Computed values

Compound & Space group & System & Functional & Remark & Isotropic ²⁹Si hyperfine coupling a [MHz] & Axial ²⁹Si hyperfine coupling b (A∥ = a + 2b) [MHz] \\
\hline
diamond cubic Si & Fd-3m & interstitial Ca, charge +1, spin 1/2, about C3v symmetry, nucleus: Si with 4 Si at 2.35 to 2.36 Å, 5.98 Å from the atom with the most spin, mean of 3 alike & DD-PBE0 on HSE06 geometries & probably depends on the cell's size; the isotropic part lacks core polarization & -24.4 & -0.36 \\
beta-silicon nitride & - & O(N)-O(i) complex, charge 0, spin 1/2, on the N site with 3 Si at a mean 1.73 Å, about Cs symmetry, nucleus: Si with 4 N at 1.71 to 1.77 Å, 2.92 Å from the atom with the most spin, mean of 2 alike & PBEsol on HSE06 geometries & the isotropic part lacks core polarization & 7.71 & -0.80 \\
alpha-quartz silica & - & point defect O(i), charge +1, spin 1/2, about C1 symmetry, nucleus: Si with 4 O at 1.60 to 1.64 Å, 3.92 Å from the atom with the most spin & DD-PBE0 on HSE06 geometries & the isotropic part lacks core polarization & 0.47 & -0.28 \\
zinc-blende SiGe & F-43m & interstitial C, an ordered alloy, charge +1, spin 1/2, about C2v symmetry, nucleus: Si with 1 C at 1.84 Å and 3 Ge at 2.38 to 2.52 Å, 1.84 Å from the atom with the most spin, mean of 2 alike & PBEsol on HSE06 geometries & sensitive to the k-mesh; rough, as it's sensitive to the k-mesh; the isotropic part lacks core polarization & 8.52 & 0.40 \\
4H-silicon carbide & - & V(C)-V(Si) complex, 4H polytype, charge +1, spin 3/2, on the hexagonal site of C and the hexagonal site of Si, about C3v symmetry, nucleus: Si with 4 C at 1.88 to 1.89 Å, 4.61 Å from the atom with the most spin, mean of 3 alike & PBEsol on HSE06 geometries & a state with opposed spins is lower; not HSE06's ground state; not a gapped ground state in this method; the isotropic part lacks core polarization & -1.91 & -0.50 \\
Si2N2O (disilicon dinitride oxide) & No. 36 & point defect Cu(Si), charge +1, spin 2, about C1 symmetry, nucleus: Si with 1 O at 1.61 Å and 3 N at 1.70 to 1.76 Å, 3.0 Å from the atom with the most spin & DD-PBE0 on HSE06 geometries & the isotropic part lacks core polarization & 8.26 & 0.17 \\